Simulation summary

[DFT-LDA] MgScHf (I4mm, no. 107): mean density of states in a window of roughly ±0.2 eV centred on EF = 0.727 states/eV per atom, mean magnitude of the group velocity on the Fermi surface = 2.926 10⁵ m/s
[r2SCAN meta-GGA] TaNi4Al5 (P4/mmm, no. 123), (001)-plane biaxial strain: +0.5%: mean density of states in a window of roughly ±0.2 eV centred on EF = 0.381 states/eV per atom, E_strain = 0.250 meV/atom, mean in-plane stress σ∥ (positive = tensile) = 1.044 GPa
[DFT (PBEsol)] Ta4FeCu3 (P4/mmm, no. 123), with the lattice vectors of Zr4FeCu3: mean density of states in a window of roughly ±0.2 eV centred on EF = 0.832 states/eV per atom, electron spin polarization in an energy window around EF = 17.83 %, maximum atom-resolved spin moment = 1.472 Bohr magnetons
[r²SCAN+rVV10] Nb5Ru (P4/mmm): mean density of states in a window of roughly ±0.2 eV centred on EF = 0.729 states/eV per atom
[WC] Ag2Cu3CoSn2 (Pm, no. 6), under 2 GPa: mean density of states in a window of roughly ±0.2 eV centred on EF = 0.512 states/eV per atom
[r2SCAN meta-GGA] CaLaZn (I4mm, no. 107), ε_[100] = -0.8%, uniaxial: mean density of states in a window of roughly ±0.2 eV centred on EF = 0.842 states/eV per atom, mean magnitude of the group velocity on the Fermi surface = 2.885 10⁵ m/s, E_strain = 0.363 meV/atom, uniaxial normal stress (compression negative) = -0.350 GPa
[HSE06 hybrid DFT] MnIr3Al2 (P-3m1, no. 164), under 20 GPa: mean density of states in a window of roughly ±0.2 eV centred on EF = 0.176 states/eV per atom, electron spin polarization in an energy window around EF = 45.40 %, maximum atom-resolved spin moment = 3.953 Bohr magnetons
[r²SCAN+SOC] YAg5 (C2/m): mean density of states in a window of roughly ±0.2 eV centred on EF = 0.430 states/eV per atom
[r2SCAN meta-GGA] WFeNi6 (P4/mmm, no. 123): mean density of states in a window of roughly ±0.2 eV centred on EF = 0.897 states/eV per atom, electron spin polarization in an energy window around EF = -9.16 %, maximum atom-resolved spin moment = 3.258 Bohr magnetons
[r²SCAN-L] Mo3IrN (Pm-3m, no. 221): mean density of states in a window of roughly ±0.2 eV centred on EF = 0.930 states/eV per atom
[LDA (VWN)] Sc5IrIn4 (P4/mmm, no. 123), (001)-plane biaxial strain: -0.5%: mean density of states in a window of roughly ±0.2 eV centred on EF = 0.892 states/eV per atom
[WC] Y4PSe2Te (P2/m): mean density of states in a window of roughly ±0.2 eV centred on EF = 0.383 states/eV per atom
[HSE06 hybrid DFT] Na4Si3Ge (Pmm2), +1% biaxial strain in the (010) plane: mean density of states in a window of roughly ±0.2 eV centred on EF = 0.194 states/eV per atom
[mBEEF] Sc6MnAs2 (P-62m, no. 189): mean density of states in a window of roughly ±0.2 eV centred on EF = 0.671 states/eV per atom
[DFT (PBEsol)] ZrNb3AlN5 (Imm2, no. 44), with the lattice vectors of ZrNb3CrN5: mean density of states in a window of roughly ±0.2 eV centred on EF = 0.451 states/eV per atom
[DFT (PBEsol)] ScCo5 (P6/mmm, no. 191), with the lattice vectors of YCo5: mean density of states in a window of roughly ±0.2 eV centred on EF = 1.578 states/eV per atom, electron spin polarization in an energy window around EF = -77.60 %, maximum atom-resolved spin moment = 1.526 Bohr magnetons
[DFT (PBEsol)] TiAl7 (Fm-3m, no. 225): mean density of states in a window of roughly ±0.2 eV centred on EF = 0.655 states/eV per atom, shear modulus (VRH average) = 36.96 GPa, Young's modulus (Voigt–Reuss–Hill average) = 98.21 GPa, C11 = 139.0 GPa, C12 = 73.70 GPa, C44 = 40.14 GPa
[mBEEF] Co7Ag (Fmm2, no. 42): mean density of states in a window of roughly ±0.2 eV centred on EF = 0.682 states/eV per atom, electron spin polarization in an energy window around EF = -62.80 %, maximum atom-resolved spin moment = 1.863 Bohr magnetons
[optPBE-vdW] BaMgNi5P2 (P4/mmm): mean density of states in a window of roughly ±0.2 eV centred on EF = 0.638 states/eV per atom
[HSE06 hybrid DFT] Pd5In (C2/m, no. 12): mean density of states in a window of roughly ±0.2 eV centred on EF = 0.412 states/eV per atom
[HSE06 hybrid DFT] VCrP (P-62m, no. 189), with the lattice vectors of TiCrP: mean density of states in a window of roughly ±0.2 eV centred on EF = 0.485 states/eV per atom
[DFT-LDA] Sc4InC2Pb (P-6m2, no. 187): mean density of states in a window of roughly ±0.2 eV centred on EF = 0.453 states/eV per atom
[r²SCAN+D3(BJ)] Sn3S5Te (P3m1, no. 156), with the lattice vectors of Zr3S5Te: mean density of states in a window of roughly ±0.2 eV centred on EF = 0.164 states/eV per atom
[MS0] Nb2Cr3Ru (R-3m, no. 166): mean density of states in a window of roughly ±0.2 eV centred on EF = 1.311 states/eV per atom